First-principles data

Within GAM, a (11-20)-oriented hexagonal CaRbCO3F surface (P-6m2, no. 187) (5.1 Å film) is found to have an electron affinity of 1.53 eV.